Calculated properties

Within HSE06 hybrid DFT, La$_{7}$LuCu$_{16}$O$_{32}$ [C2, no. 5] is found to have a volume per atom of 12 Å³ per atom.